SnSSe [Cm]; PBE+D3(BJ); CBM effective mass 0.40 m0
As$_{4}$S$_{3}$Se$_{3}$ [Cm]; LDA (remark: doubtful); CBM effective mass 0.16 m0
Mg$_{4}$ZrGeO$_{8}$ [I$\bar{4}$]; PBEsol; CBM effective mass 0.39 m0
LuScTaNbO$_{8}$ [P2]; PBE (remark: doubtful); CBM effective mass 2.99 m0
WMoTe$_{4}$ [Pmma]; LDA (remark: doubtful); CBM effective mass 0.48 m0
Ga2Al5PAs6 [Cm]; PBE; CBM effective mass 0.09 m0
SiSSe [P3m1], sheet, 2 layers; r2SCAN+rVV10; CBM effective mass 0.26 m0
Sc$_{2}$TaNbO$_{8}$ [C222]; PBEsol (remark: doubtful); CBM effective mass 0.48 m0